Simulation summary

r²SCAN+rVV10 predicts that MoOCl4 adsorbed on a full inhibitor layer of (dimethylamino)trimethylsilane (bound by SiMe3(NMe2) + H* → SiC3H9* + C2H7N; 2.7 per nm²) on a-Al₂O₃ with an OH site density of 7.2 sites/nm² (1.11 nm² supercell) (remark: one patch of a glass that a learned potential made; the slab has a lower form) has a shortest adsorbate–surface Cl–H distance (Cl of the adsorbate, H of the surface) of 2.36 Å, a precursor Mo height relative to the top of the undisturbed layer (highest heavy atom) of 0.3 Å and a net Bader charge of the adsorbed molecule of -0.06 e.

scalar-relativistic Hartree-Fock predicts that an isolated pair of neutral Cd and Xe atoms (lowest electronic state found, relative to the separate atoms) (remark: not checked against measurements) has an interaction energy ΔE_int at 0.35 Å of 9469.5 eV, an interaction energy ΔE_int at 0.4 Å of 6612.6 eV, an interaction energy ΔE_int at 0.45 Å of 4805.2 eV, an interaction energy ΔE_int at 0.5 Å of 3570.2 eV, an interaction energy ΔE_int at 0.6 Å of 2027.9 eV and an interaction energy ΔE_int at 0.7 Å of 1192.8 eV.

DFT-r2SCAN predicts that Si in Fd3̄m, No. 227 (strained along the (111) plane normal, no lateral cell relaxation) has a minimum phonon frequency over q-points commensurate with a small supercell at a tensile strain of 15% (excluding acoustic modes at Γ, imaginary given as negative) of 4.27 THz.

DFT-PBEsol predicts that a ruthenium interstitial defect in BN in F4̄3m, No. 216 (in the lowest-lying minimum on its diffusion path) (remark: a rival form or path lies close; not checked against measurements) has an Ω_rel for q = +1 with EF at the valence-band maximum of 23.5 Å3 and a ΔV_rel (q = +1, EF = EC) of 24.0 Å3.

DFT (LDA) predicts that (Be, Si)-codoped w-GaN with Be on 25% and Si on 25% of cation sites (σ = 0, monodomain, single SQS configuration, Ga₂₄Be₁₂Si₁₂N₄₈) (remark: not checked against measurements) has an elastic stiffness C11 of 389 GPa, an elastic stiffness C12 of 126 GPa, an elastic stiffness C13 of 100 GPa, an elastic stiffness C33 of 434 GPa and an elastic stiffness C44 of 113 GPa.

r²SCAN+rVV10 gives the reaction [C3H7Cl2Si]* + HfCp(NMe2)3 → NMe2* + [C3H7Cl2Si]Hf(C5H5)(NMe2)2* (HfCp(NMe2)3 = (cyclopentadienyl)tris(dimethylamido)hafnium) at a full inhibitor layer of trichloro(propyl)silane (bound by Si(nPr)Cl3 → SiC3H7Cl2* + Cl*; 2.0 per nm²) on bare Cu(111) surface (1.48 nm² supercell) (remark: not checked against measurements; an unconfirmed saddle) a TS energy relative to separated reactants of 0.80 eV and a transition-state energy relative to the adsorbed state of 1.65 eV.

r²SCAN+rVV10 gives a free-standing Hf₀.₅Zr₀.₅O₂ slab (parent phase: antipolar orthorhombic Pbca, orientation: (201), cation layers: 3) (Miller indices referred to a 10.0 × 5.2 × 5.1 Å cell, alternating Hf and Zr planes, clean surface) (remark: not checked against measurements; the film left that phase as it relaxed, and what it became depends on the search) a d_1,2 (cation layers numbered from the higher-E_vac surface) of 1.627 Å and a d_2,3 (cation layers numbered from the higher-E_vac surface) of 1.645 Å.

DFT-PBEsol gives the Σ = 3 [11̄0] (557̄)//(1̄1̄3) asymmetrical tilt boundary in NaCl-type MgO (remark: from thin grains and few k-points, so it can be tenths of an eV off; the two grains' band edges are offset, which narrows the gap) a calculated band-gap energy of 2.84 eV.

BEEF-vdW on rescaled rev-vdW-DF2 geometries gives stepped Mo(321) with one Mo atom at a depth of 4.0 Å replaced by As (remark: the same calculation in rev-vdW-DF2 missed its lab check on pure metals) a ΔE_sub (As from AsH₃(g) − 3/2 H₂(g), Mo to Mo(s)) of -0.19 eV.

r²SCAN+rVV10 predicts that the reaction Ge-S + H2O → Ge-OH + H-S of one molecule with one Ge-S bond in GeS₂ in non-crystalline form (local geometry of one site picked for low-energy transition and final states: 2.14 Å bond from the attacked Ge (3 S ligands) to the leaving S (bound to 2 Ge, 100° apart)) (remark: not checked against measurements; a learned potential made the glass) has a pre-reactive complex energy relative to the separated reactants (free molecule and empty glass) of -1.43 eV.

LAK on r²SCAN geometries gives an O atom (bonded to 4 In at 2.18 to 2.22 Å) in am-In₂O₃ (non-defective cell, melt-quench realization 1) (remark: such values missed their lab check; a learned potential made the glass; the sign means little, as η is near 1) a C_Q(¹⁷O) of -1.72 MHz.

PBE0-D3(BJ)//ωB97X-D3(BJ) gives electron attachment to an isolated Mo(CO)(PF₃) molecule with dissociation into neutral Mo(CO) and the PF₃⁻ anion (remark: not checked against measurements; a ground state's spin is unsure) a 0 K thermochemical limit for the reaction of 1.77 eV.

rev-vdW-DF2 predicts that an adlayer of EtCp on Ru(10-11) (0.93 nm² cell) (remark: not checked against measurements) has an E_form per adsorbate (mean, 1.1 nm⁻², reference states CH₄(g), H₂(g)) of 4.22 eV, an E_form per adsorbate (mean, 2.2 nm⁻², reference states CH₄(g), H₂(g)) of 4.57 eV and an E_form per adsorbate (mean, 3.2 nm⁻², reference states CH₄(g), H₂(g)) of 4.98 eV.

r²SCAN+rVV10 gives the reaction Ru(EtCp)* + H2 → RuH(EtCp)* + H* (with that H on an atom that held the fragment) on methylated amorphous SiO2 (a model of SiOCH), with 2.8 Si-CH3 and 1.4 OH per nm², carrying the product of O-H* + Ru(EtCp)(dmpd) → O-Ru(EtCp)* + Hdmpd (1.45 nm² supercell) (remark: one patch of a glass that a learned potential made; the precursor's own reaction is doubtful; the slab may have a lower form) a H–O separation at the saddle point for the bond that forms of 1.17 Å, a Ru–H separation at the saddle point for the bond that forms of 1.76 Å, an interatomic H–H distance at the TS for a bond that breaks of 1.14 Å, a lower bound on the imaginary frequency along the reaction coordinate at the transition state of 926 1/cm and a zero-point energy of the transition state less that of the separated reactants of 0.07 eV.

ωB97M-V//ωB97X-D3(BJ) predicts that the gas-phase dissociation ZnEt(OtBu)⁺ → Zn(OtBu)⁺ + C2H5 (remark: not checked against measurements) has an energy of dissociation at 0 K of 2.36 eV.

DFT-r2SCAN predicts that interstitial Cl in a-InGaZnO₄ at a reduced density of 5.53 g/cm³ (charge -1, as a chloride ion, with Cl bonded to In at 2.55 Å, In at 2.71 Å) (remark: a learned potential made the glass) has a harmonic frequency of the defect's highest localized mode with the host clamped of 239 1/cm and a Bader charge of that Cl of -0.66 e.